First-principles data

DFT-r2SCAN gives a neutral arsenic vacancy in orthorhombic Fe2LaAsN in No. 63 (arsenic-rich environment) a ΔE_f without atomic relaxation of 3.34 eV and a total magnetic moment change ΔM of 0.0 μ_B.